DFT results

formula	case	functional	distance between the molybdenum solute and its closest silicon neighbor [Å]	distance between the molybdenum solute and its closest nickel neighbor [Å]	atoms-in-molecules (AIM) charge of the Mo solute atom [e]	Hirshfeld magnetic moment on the Mo solute atom [Bohr magnetons]	Voronoi atomic volume of segregated Mo [Å3]
molybdenum substituted for silicon at the (110) twin boundary in MnP-structured NiSi	most energetically favourable site, 1 impurity atom per 0.68 nm²	r2SCAN	2.38	2.46	0.59	0.00	13.0